Formula  Symmetry  Case  Functional  Remark  γ_surf [J/m^2]
SrW2O6  C2/m  (010) surface, 8.8 Å film  PET-MAD-S 1.6 (machine-learned potential)  -  1.0
In4AlP2As3  Cm  (010) surface, 8.4 Å film  HISS  doubtful: it includes the strain energy of another functional's geometry  0.7
Fe5Rh  C2/m  (100) surface, 17.2 Å film  hybrid DFT (HSE06)  doubtful: it includes the strain energy of another functional's geometry  2.0
HfTiN2  P-3m1  (10-10) surface, 8.9 Å film  DFT (r2SCAN)  -  2.6
Co2PtNi4  Imm2  (100) surface, 5.1 Å film  WC  doubtful: it includes the strain energy of another functional's geometry  2.9
BaSnO3  R-3  (11-20) surface, 8.5 Å film  SevenNet-l3i5+D3(BJ) (machine-learned potential)  -  0.9
MgY₂F₈  C2/m, no. 12  (0 0 1) facet, t_film = 12.9 Å  mBEEF  doubtful: it includes the strain energy of another functional's geometry  0.7
Ba₃Y₂O₆  I4/mmm, no. 139  (1 0 1) facet, t_film = 4.3 Å  DFT (LDA)  doubtful: it includes the strain energy of another functional's geometry  0.8
Pt₂Al₃  P3̄m1, no. 164  (112̄0) facet, t_film = 8.4 Å  r2SCAN+rVV10  doubtful: it includes the strain energy of another functional's geometry  1.8
Co₃Al  P6̄m2, no. 187  (112̄0) facet, t_film = 7.7 Å  DFT (r2SCAN)  doubtful: it includes the strain energy of another functional's geometry  2.1
CoNbGe₂  P4/nmm, no. 129  (1 0 1) facet, t_film = 13.5 Å  MACE-MPA-0 (machine-learned potential)  -  1.7
PdGa  P2₁3, no. 198  (0 0 1) facet, t_film = 7.3 Å  DFT (r2SCAN)  -  1.2
Zr₅Te₄  I4/m, no. 87  (0 0 1) facet, t_film = 7.6 Å  SevenNet-l3i5 (machine-learned potential)  -  0.9
Ti₆RuCu₅  Cmm2, no. 35  (0 1 0) facet, t_film = 6.5 Å  DFT (LDA)  doubtful: it includes the strain energy of another functional's geometry  2.2
IrGaGe2  Cmcm  (110) surface, 3.6 Å film  HSEsol  doubtful: it includes the strain energy of another functional's geometry  1.1
EuPd₃  Pm3̄m, no. 221  (1 1 1) facet, t_film = 9.5 Å  DFT (PBEsol)  -  1.3